First-principles data

barium aluminum tantalate [P4/mmm]; PBE; unit-cell parameter a 4.031 Å; lattice parameter c 8.093 Å; ρ 7.307 g/cc; average nearest-neighbor distance 2.147 Å; mean interatomic distance between tantalum and its 6 nearest neighbouring atoms 2.006 Å
tungsten monophosphide [I4₁md], point defect S(P), substitution level 1/18; PBEsol; unit-cell parameter a 3.208 Å; lattice parameter c 11.12 Å; mean distance between the dopant and its 6 nearest neighbours 2.453 Å; volume change per atom -0.031 %